Calculated properties

clean molybdenum (110) surface, reaction C4H10N* → C4H8 + NH2* at a full inhibitor layer of butylamine (bound by BuNH2 → C4H10N* + ½ H2; 5.9 per nm²), 1.54 nm² supercell | r²SCAN+rVV10 (remark: this method missed its lab check on layers' densities and losses) | ΔE_rxn to the adsorbed products: 0.66 eV | reaction energy to the separated products: 1.52 eV | energy cost of desorbing the volatile by-product: 0.87 eV
surface reaction CH₃CHCH_ads → CH₃CCH_ads + H_ads on single-crystal Ru(0001) | rev-vdW-DF2 (remark: not checked against measurements) | ΔE_rxn (species adsorbed separately): -0.52 eV
(101) surface of α-cristobalite SiO₂ with 4.9 single Si-OH groups per nm², reaction OH* + BuSH → SBu* + H2O (BuSH = butanethiol), 1.63 nm² supercell | ωB97M-V//r²SCAN+rVV10 (remark: not checked against measurements) | energy of the separated products relative to the separated reactants: 0.28 eV
reaction Rh(chd)* + O* → Rh* + cyclo[CH(O)CH2CH2CHCHCH]* on Rh(111), chd: 1,3-cyclohexadiene | r²SCAN+rVV10//rev-vdW-DF2 (remark: this method puts whole depositions too far uphill; the slab's lower magnetic state isn't used) | ΔE_rxn (species adsorbed separately): 0.54 eV